| compound | symmetry | system | theory | remark | result |
|---|---|---|---|---|---|
| cubic Y2O3 | Ia-3 | W substitutional on Y, 8a site, CN = 6 (O), d_avg = 2.28 Å | r2SCAN | - | Bader charge of the W atom (defect charge +3) 3.17 e; Bader charge of the W atom (defect charge +2) 2.80 e; Bader charge of the W atom (defect charge +1) 2.39 e; Bader charge of the W atom (defect charge 0) 1.94 e; Bader charge of the W atom (defect charge -1) 1.55 e |
| zincblende Ge0.5Si0.5 | F-43m | W substitutional on Ge | r2SCAN | - | Bader charge of the W atom (defect charge 0) 0.23 e; Bader charge of the W atom (defect charge -1) 0.14 e; Bader charge of the W atom (defect charge -2) 0.01 e |
| hexagonal La2O3 | P-3m1 | W interstitial | r2SCAN | - | Bader charge of the W atom (defect charge +6) 3.11 e; Bader charge of the W atom (defect charge +4) 2.37 e; Bader charge of the W atom (defect charge +2) 1.70 e; Bader charge of the W atom (defect charge +1) 1.27 e; Bader charge of the W atom (defect charge 0) 0.98 e |
| gallium nitride GaN | - | W substitutional on Ga | r2SCAN | - | Bader charge of the W atom (defect charge +3) 2.53 e; Bader charge of the W atom (defect charge +2) 2.27 e; Bader charge of the W atom (defect charge +1) 1.96 e |
| ordered Hf0.5Zr0.5O2 | Cmmm | W interstitial | r2SCAN | this charge state isn't settled | Bader charge of the W atom (defect charge +4) 2.38 e; Bader charge of the W atom (defect charge +3) 2.04 e |
| sinoite (Si2ON2) | - | W substitutional on Si | r2SCAN | - | Bader charge of the W atom (defect charge +2) 2.74 e; Bader charge of the W atom (defect charge +1) 2.46 e; Bader charge of the W atom (defect charge 0) 2.14 e; Bader charge of the W atom (defect charge -1) 2.00 e |
| ferroelectric LiNbO3 | R3c | interstitial W | r2SCAN | - | Bader charge of the W atom (defect charge 0) 1.68 e |
| cubic CeO2 | - | W substitutional on Ce | r2SCAN | - | Bader charge of the W atom (defect charge +2) 3.08 e |
| ordered In0.125Al0.875N | Cm | W interstitial, alloy with ordered site occupancies | r2SCAN | - | Bader charge of the W atom (defect charge +6) 2.50 e; Bader charge of the W atom (defect charge +5) 2.10 e; Bader charge of the W atom (defect charge +2) 0.85 e; Bader charge of the W atom (defect charge +1) 0.29 e; Bader charge of the W atom (defect charge 0) -0.21 e |
| ordered In0.75Al0.25As | P-43m | W interstitial, alloy with ordered site occupancies | r2SCAN+rVV10 | - | Bader charge of the W atom (defect charge +3) 0.76 e; Bader charge of the W atom (defect charge +1) 0.48 e; Bader charge of the W atom (defect charge 0) 0.08 e |
| B-Nb2O5 | - | W substitutional on Nb | r2SCAN | - | Bader charge of the W atom (defect charge +1) 3.16 e |
| YAG (Y3Al5O12) | Ia-3d | interstitial W | r2SCAN | - | Bader charge of the W atom (defect charge +6) 3.08 e; Bader charge of the W atom (defect charge +5) 2.71 e; Bader charge of the W atom (defect charge +4) 2.33 e; Bader charge of the W atom (defect charge +1) 1.36 e; Bader charge of the W atom (defect charge 0) 1.17 e |
| ordered Sc0.125Al0.875N | Cm | W substitutional on Al, ordered compound, not a random alloy, Wyckoff site 2a, 4 × N at d_avg = 1.91 Å | r2SCAN | - | Bader charge of the W atom (defect charge +3) 2.56 e; Bader charge of the W atom (defect charge +2) 2.28 e; Bader charge of the W atom (defect charge +1) 1.97 e; Bader charge of the W atom (defect charge -1) 1.13 e; Bader charge of the W atom (defect charge -2) 0.70 e |
| ordered PbZr0.5Ti0.5O3 | R3m | W interstitial | r2SCAN | this charge state isn't settled | Bader charge of the W atom (defect charge +4) 2.29 e; Bader charge of the W atom (defect charge +3) 1.99 e |
| zincblende CdS | F-43m | W substitutional on Cd | r2SCAN | - | Bader charge of the W atom (defect charge +4) 1.91 e; Bader charge of the W atom (defect charge +3) 1.79 e; Bader charge of the W atom (defect charge +2) 1.64 e |
| anatase (TiO2) | - | W substitutional on Ti | r2SCAN | - | Bader charge of the W atom (defect charge +2) 3.20 e |